{"compound": "intermetallic V2MoRu", "space_group": "Fm-3m", "method": "DFT (PBEsol)", "remark": "doubtful", "mean carrier speed at the Fermi energy [10⁵ m/s]": 3.175}
{"compound": "intermetallic TiIrCoAl", "space_group": "F-43m", "system": "under an applied pressure of 8 GPa", "method": "WC", "mean carrier speed at the Fermi energy [10⁵ m/s]": 3.322, "largest local spin magnetic moment μ_spin [μ_B]": 0.882}
{"compound": "intermetallic BaIr2Cd", "space_group": "R-3m", "method": "DFT-LDA", "remark": "doubtful", "mean carrier speed at the Fermi energy [10⁵ m/s]": 2.967}
{"compound": "intermetallic IrPt", "space_group": "Pmma", "system": "using the CoPt cell parameters", "method": "HSE06 hybrid DFT", "remark": "doubtful", "mean carrier speed at the Fermi energy [10⁵ m/s]": 4.129}
{"compound": "intermetallic TiRuNiZn", "space_group": "Pmmm", "system": "using the ScRuNiZn cell parameters", "method": "DFT (PBEsol)", "mean carrier speed at the Fermi energy [10⁵ m/s]": 3.278, "largest local spin magnetic moment μ_spin [μ_B]": 0.000, "directionally averaged bare plasma frequency [eV]": 2.470, "product of resistivity and electron mean free path, averaged over directions [10⁻¹⁶ Ω m²]": 34.45}
{"compound": "RbAs (rubidium arsenide)", "space_group": "Cmcm", "system": "using the CsAs cell parameters", "method": "HSE06 hybrid DFT", "remark": "doubtful", "mean carrier speed at the Fermi energy [10⁵ m/s]": 4.947}
{"compound": "B2 FeSi", "method": "DFT (PBEsol)", "mean carrier speed at the Fermi energy [10⁵ m/s]": 1.659}
{"compound": "intermetallic Zr2MgAl", "space_group": "Cmmm", "method": "HSE06 hybrid DFT", "remark": "doubtful", "mean carrier speed at the Fermi energy [10⁵ m/s]": 3.997}
{"compound": "intermetallic RuCd2", "space_group": "P4/mmm", "system": "using the RuIn2 cell parameters", "method": "DFT-LDA", "remark": "doubtful", "mean carrier speed at the Fermi energy [10⁵ m/s]": 4.329}
{"compound": "intermetallic SrMgAu2", "space_group": "P4/mmm", "system": "using the CaMgAu2 cell parameters", "method": "r²SCAN+SOC", "remark": "doubtful", "mean carrier speed at the Fermi energy [10⁵ m/s]": 6.836}
{"compound": "intermetallic Sr2PtPd", "space_group": "Fm-3m", "system": "using the Ca2PtPd cell parameters", "method": "DFT (PBEsol)", "remark": "doubtful", "mean carrier speed at the Fermi energy [10⁵ m/s]": 3.299}
{"compound": "AlC2 (aluminum carbide)", "space_group": "P6/mmm", "system": "using the AlB2 cell parameters", "method": "HISS", "mean carrier speed at the Fermi energy [10⁵ m/s]": 9.761}